At the DFT (PBEsol) level, Y$_{4}$AuZn [#123] (+1.2% equibiaxial strain in (001)) shows an atomic volume of 25.6 Å³ per atom.

At the DFT (PBEsol) level, ordered Ba$_{0.5}$Sr$_{0.5}$NiZnGe$_{2}$ [#21] shows an atomic volume of 18.8 Å³ per atom.

At the DFT (PBEsol) level, MgGdPd$_{4}$In$_{2}$ [#166] shows an atomic volume of 17.7 Å³ per atom.

At the DFT (PBEsol) level, Na$_{2}$MnSnSe$_{4}$ [#82] (-1.2% uniaxial deformation along [001]) shows an atomic volume of 28.0 Å³ per atom.